Calculated properties

DFT-r2SCAN predicts that Ag1 Sc1 Se2 (space group R3m) has a magnetic moment per atom of 0.00 μB per atom.
r2SCAN+rVV10 gives WFeGe (space group F-43m) a shear modulus of 121 GPa and a Young's modulus of 311 GPa.
derived from AMSET without the carriers' screening of phonons (r2SCAN's bands fitted to HSE06's, with spin-orbit coupling), and from the phonons' Boltzmann equation (r2SCAN) gives zincite (ZnO) a peak n-type ZT at 900 K with the lattice thermal conductivity scaled from 300 K of 0.020.
r2SCAN+rVV10 predicts that the (101̄2) Ir1 Rh2 Te3 surface (space group P6₃/mmc) has a surface formation energy of 0.68 J/m^2.
DFT-r2SCAN gives BaTiTa3Nb4O14 (space group Pmc21) a formation energy of -2.86 eV/atom.
DFT-r2SCAN predicts that La2Lu6Ga (space group I4/mmm) (remark: the magnetic order is undecided) has a magnetic moment per atom of 0.00 μB per atom.
DFT-r2SCAN gives Au4 Pd4 Sm1 (space group I4/mmm) a phonon-limited resistivity at room temperature along the most conductive direction (r2SCAN) of 6.86 μΩ-cm, a resistivity anisotropy ρ_max/ρ_min (r2SCAN) of 1.04, a phonon contribution to the resistivity at 77 K (Ziman formula, r2SCAN meta-GGA) of 1.40 μΩ-cm, a r2SCAN phonon-limited TCR at room temperature of 0.347 % per K, a r2SCAN Drude scattering time τ at room temperature of 29.9 fs and a r2SCAN plasma frequency of 4.82 eV.
DFT-r2SCAN gives Ag1 Hf2 La1 O12 Sr2 Zr2 (space group P1) a magnetic moment per atom of 0.00 μB per atom.
evGW0 from r2SCAN gives zinc blende AlAs a minimum vertical QP gap in eigenvalue-only self-consistent GW with fixed W (evGW0) of 3.28 eV. Experiment gives it a smallest direct gap of 3.0 eV (300 K).
DD-r2SCANH with spin-orbit coupling predicts that As1 Cd2 P3 Si2 (space group C2) has an Eg^dir − Eg (DD-r2SCANH) of 0.00 eV.
r2SCAN+U predicts that Ca3 Cu2 O5 (space group Immm) has a phonon mean free path at 50% cumulative lattice thermal conductivity at room temperature (BTE, r2SCAN+U) of 10.5 nm and a four-phonon contribution to the total scattering rate of heat-carrying phonons at room temperature (BTE, r2SCAN+U) of 11.4 %.
DFT-r2SCAN gives Cu1 O4 Ru2 (space group Fd3̄m) a volume of 11.0 Å3/atom.
DFT-r2SCAN gives the (001) Ni1 O6 Ti1 Tl2 surface (space group P2₁/c) a surface formation energy of 1.04 J/m^2.
DFT-PBEsol predicts that Fe1 Sb2 (space group Pnnm) has a formation energy of -0.08 eV/atom. When it is measured, the formation enthalpy is -15.1 kJ/mol (298 K).
r2SCAN+rVV10 gives As1 Au3 S3 (space group P4̄3m) a calculated density of 5.84 g/cm^3, a formation energy with respect to competing phases of 81 meV atom⁻¹ and a cohesion energy of 3.42 eV/atom.
r2SCAN+U gives NiScO3 (space group P21/c) a shear modulus of 92 GPa and a Young's modulus of 240 GPa.